Simulation summary

ReNiSn in P4/nmm, tetragonal was studied in DFT-PBEsol, where its cell volume per atom equals 16.4 A^3/atom.